Calculated properties

At the hybrid DFT (HSE06) level, GeSiO4 (I-4) shows a high-frequency relative permittivity of 2.31, a refractive index n of 1.52, a birefringence Δn of 0.007, a normal-incidence reflectivity from ε∞ of 0.043 and an electronic polarizability of 6.67 Å³ per formula unit.

At the hybrid DFT (HSE06) level, Nd2CoS2O14Te2 (P-1) shows a high-frequency relative permittivity of 3.14, a refractive index n of 1.77, a birefringence Δn of 0.106, a normal-incidence reflectivity from ε∞ of 0.078 and an electronic polarizability of 30.3 Å³ per formula unit.

According to hybrid DFT (HSE06), vacancy-ordered double perovskite cesium hexaiodoplatinate has a high-frequency relative permittivity of 4.78, a refractive index n of 2.19, a birefringence Δn of 0.000, a normal-incidence reflectivity from ε∞ of 0.139 and an electronic polarizability of 48.4 Å³ per formula unit.

According to DFT (r2SCAN), KTh2(PO4)3 (C2/c) (remark: has imaginary modes) has a high-frequency relative permittivity of 3.11, a refractive index n of 1.76, a birefringence Δn of 0.050, a normal-incidence reflectivity from ε∞ of 0.076, an electronic polarizability of 23.9 Å³ per formula unit and a maximum polar-mode LO frequency ωLO of 1192 cm-1.